Calculated properties

Formula	System	Theory	Remark	Ru 3d5/2 binding energy (referenced to the Fermi level, calibrated to one measured line) [eV]	Ruthenium 3d5/2 core-electron binding energy shift (ΔCEBE) from the same level in the substrate [eV]	Initial-state contribution to the Ru 3d5/2 core-level shift relative to the substrate peak [eV]	Final-state (screening) contribution to the Ru 3d5/2 binding energy shift from the substrate line [eV]
adsorbate-free Ru(0001)	surface Ru atom (bonded to 9 Ru, and to C of the adsorbate; 0.1 Å above the adsorbate-free surface's top heavy atom) beside reacted EtI (split into C2H5 (on Ru) and I (on Ru)), θ = 0.99 nm⁻²	r²SCAN ΔSCF on r²SCAN+rVV10 geometries	its lab check passed, but had no case like this; other products may be lower	279.67	-0.32	-0.27	-0.05